Calculated properties

When C12H10CuN12 (space group P-1) (+0.75% biaxial strain in the (001) plane) is calculated with PBE0-1/3, the net moment is 0.03 μB/atom.
When CsCr$_5$Se$_8$ (space group C2/m, #12) (under 1 GPa) is calculated with DFT (PBEsol), the net moment is 1.07 μB/atom.